At the r2SCAN meta-GGA level, tetragonal LaPtAuGa2 [#129] shows a plasma energy of 4.6 eV, a root mean square Fermi speed of 0.56 ×10⁶ m/s, a states of both spins at Fermi level of 0.51 per eV per atom, an electron phonon coupling lambda of 0.70, a transport electron phonon coupling of 0.73 and a phonon energy below which half of the transport coupling lies of 7.4 meV.